{"formula": "ThZr2N4", "sg": "No. 63", "xc": "HSE", "calculated E_gap [eV]": 0.45}
{"formula": "zinc-blende InP", "sg": "No. 216", "xc": "evGW0", "calculated E_gap [eV]": 1.51, "experiment": "band gap = 1.35 eV (cubic (-43m))"}
{"formula": "Nb2BC", "sg": "Cmcm", "case": "(111) surface", "xc": "r²SCAN+rVV10", "surface energy γ [J m-2]": 2.59}
{"formula": "Zn2(NH3)Se2", "sg": "Pmn21", "case": "As on Se's site", "xc": "r²SCAN+rVV10, against HSE06's band edges", "dopant acceptor level above the VBM [eV]": 0.96, "distance of the deepest charge transition level from the closer band edge [eV]": 0.96}
{"formula": "Zr3Nb2Ge3", "sg": "No. 193", "case": "He(i)", "xc": "r²SCAN", "binding energy for single-He insertion [eV]": -2.12, "volume occupied by a single inserted He atom [Å3]": 4.5, "change in total magnetic moment of the cell on adding one He atom [μ_B]": 0.00}
{"formula": "AgAu2TaTe4", "sg": "P-42m", "xc": "r²SCAN+rVV10", "enthalpy of formation [eV atom⁻¹]": -0.20}
{"formula": "skutterudite CoAs3", "xc": "r²SCAN+rVV10", "calculated E_gap [eV]": 0.22, "experiment": "band gap = 0.18 eV (skutterudite, polycrystal, hot-pressed, thermal gap from resistivity)"}
{"formula": "Lu2RuAl", "sg": "No. 123", "xc": "r²SCAN, quasi-harmonic to first order", "average linear CTE at 300 K (r2SCAN) [ppm/°C]": 9.2, "mean linear CTE (300–1000 K, r2SCAN) [ppm/°C]": 9.6, "average Grüneisen parameter at 300 K (r2SCAN)": 1.30, "αV BT (300 K, r²SCAN) [MPa/K]": 2.58, "r2SCAN lattice thermal expansion coefficient (1/a)(da/dT) at 300 K [ppm/°C]": 6.7, "linear thermal expansion coefficient along the b axis at 300 K (r2SCAN) [ppm/°C]": 6.7}
{"formula": "TaOI2", "sg": "No. 12", "xc": "r²SCAN+rVV10", "enthalpy of formation [eV atom⁻¹]": -1.47}
{"formula": "RbCu4P2", "sg": "No. 166", "xc": "r²SCAN", "surface energy for the energetically favored orientation and termination [J m-2]": 0.51, "WF of the most easily formed facet in its most stable termination [eV]": 1.47}
{"formula": "Na2ScHf2As3S2", "sg": "No. 139", "xc": "r²SCAN+rVV10", "density [g/cm^3]": 5.96, "energy above the lowest-energy combination of other phases [meV/atom]": 54, "cohesive energy Ec [eV atom⁻¹]": 4.88, "electronic DOS g(EF) [per eV per atom]": 0.08}
{"formula": "Sc2InS4", "sg": "No. 227", "xc": "r²SCAN", "enthalpy of formation [eV atom⁻¹]": -1.71}
{"formula": "YF3", "sg": "No. 165", "xc": "HSE", "calculated direct gap Eg^dir [eV]": 10.09}
{"formula": "KSc3O5", "sg": "C2/m", "case": "(201) surface", "xc": "r²SCAN+rVV10", "surface energy γ [J m-2]": 0.89}
{"formula": "BaYGe", "sg": "No. 139", "case": "(001) surface", "xc": "r²SCAN", "surface energy γ [J m-2]": 0.28}
{"formula": "Y3GaS6", "sg": "No. 36", "case": "P(S)", "xc": "r²SCAN, against HSE06's band edges", "donor ionisation energy (EC − ED) [eV]": 1.91, "dopant acceptor level above the VBM [eV]": 1.18, "distance of the deepest charge transition level from the closer band edge [eV]": 1.18}